compound & system & theory & remark & adsorption energy (negative if bound) [eV] \\
\hline
B$_{2}$H$_{6}$ on alpha-cristobalite SiO$_{2}$(101) bearing 4.9 surface Si-CH$_{3}$ groups per nm² & molecularly adsorbed at 0.61 per nm² & ωB97M-V//r²SCAN+rVV10 & not checked against measurements & -0.24 \\